Cd5HgS4Te2 in P1 by PET-MAD-S 1.6 (machine-learned potential) → V/N 28.4 Å³/atom